DFT results

| Formula | Space group | Method | Average distance from Au to its 7 nearest neighbors [angstrom] | Average distance from Pt to its 7 nearest neighbors [angstrom] |
|---|---|---|---|---|
| Ni2PtAuBi6 | Pm | DFT-r2SCAN | 3.028 | 2.902 |